With LAK on r2SCAN geometries, we obtain for a Zn atom (bonded to 4 O; 2.28 Å from the defect) at interstitial H (charge +1; as a hydroxyl; nearest metals Zn at 2.2 Å, Zn at 2.3 Å, Zn at 2.4 Å, Zn at 2.5 Å and Zn at 2.6 Å) in amorphous InZnO_x (In/Zn = 1/5) (remark: such values missed their lab check; a learned potential made the glass) a zinc-67 quadrupolar coupling C_Q of -16.0 MHz.

With HSE06 at r2SCAN's lattice, we obtain for Si on Hf's site next to Ta on Hf's site in HfZrO4 (Pc) (polar orthorhombic phase, Hf and Zr in alternate (001) planes, charge -1, C1 symmetry) an average distance between the defect Si atom and 3 neighboring O atoms of 1.779 angstrom.

Calculations on a C atom (bonded to 3 H and Al; one of 2 alike) of intact adsorbed AlMe3 on bare GaAs(110) (coverage 0.74 per nm²) with HSE06 ΔSCF on r2SCAN+rVV10 geometries (remark: not checked against measurements) yield a shift in C 1s binding energy from that of C bonded to 3 H and Al in gaseous trimethylaluminum (TMA) of -1.01 eV.

Calculations on the reaction Al(CH3)2Cl* → Al(CH3)Cl* + CH3* on Al-terminated RuAl(100) precovered with 6.5 CH3 per nm² (lateral cell area: 1.07 nm²) with r2SCAN+rVV10//rev-vdW-DF2 (remark: the same calculation in rev-vdW-DF2 missed its lab check on clean surfaces' barriers; an adsorbed state may be short-lived; the saddle has no imaginary mode on a rigid slab; the layer rearranges into a higher form than its reference, and a lower one may exist) yield an ETS − EIS, with the adsorbed reactant as initial state of 1.23 eV.

With ωB97M-V/C-PCM//B3LYP-D4, we obtain for the aqueous cleavage of the Ge-Si bond of GeH3-SiH3 (a cluster model of SiGe) by HF2⁻ with NH4⁺ (3 further explicit waters, etchant at 1 mol/L, its parts already together, direct path with no adduct) (remark: this method missed its lab check) a free energy of the pre-reaction complex with respect to the isolated reactants at 25 °C of 41.4 kJ mol⁻¹, a ΔGTS vs. isolated reactants (Ge–F formation + Ge–Si scission + H transfer, T = 25 °C) of 170.5 kJ mol⁻¹ and a free energy of the product complex with respect to the isolated reactants at 25 °C of 15.6 kJ mol⁻¹.

With harmonic transition-state theory on RPBE//rev-vdW-DF2, we obtain for the reaction Al(CH3)3* → Al(CH3)2* + CH3* on Al/Rh-terminated RhAl(110) precovered with 7.9 CH3 per nm² (lateral cell area: 1.01 nm²) (remark: the barrier may be too high, as the path starts above the reactants' lowest state) a base-10 logarithm of the per-site reverse rate constant in s⁻¹ at 300 °C and unit coverages of 9.7 and a base-10 logarithm of the reaction probability per incident gas molecule at 300 °C, if not blocked by the layer of -36.0.

Calculations on Cr on the Ga site (CrGa) in CuAu-type As2GaIn (net magnetization 3 μB (q = 0), 4 μB (q = -1)) with HSE (remark: such values missed their lab check) yield an emission linewidth at 0 K for hole capture by the -1 charge state of 0.10 eV.

With HSE, we obtain for vanadium on the Si site neighboring a C vacancy defect in 4H-silicon carbide (energetically preferred configuration in each charge state) (remark: the spin is unsure; not checked against measurements) an algebraically smallest eigenvalue of Pij, the elastic dipole tensor, in the 0 charge state (positive if the crystal expands) of -9.5 eV, an intermediate principal elastic dipole component, charge 0 (sign convention: positive = expansive) of -2.6 eV and a largest eigenvalue of the defect force-dipole tensor at charge 0 (positive when the defect expands the lattice) of 8.6 eV.